Simulation summary

formula  system  method  remark  Si-29 contact hyperfine constant [MHz]  ²⁹Si anisotropic hyperfine parameter b (with A∥ = a + 2b) [MHz]
Si  carbon-platinum pair (C_Si–Pt_Si), charge -1, spin 1/2, about Cs symmetry, nucleus: Si with 3 Si at 2.37 Å and 1 Pt at 2.40 Å, 2.4 Å from the atom with the most spin  HSE06 hybrid DFT  rough, as it's sensitive to the k-mesh; the isotropic part lacks core polarization  -202  -19.2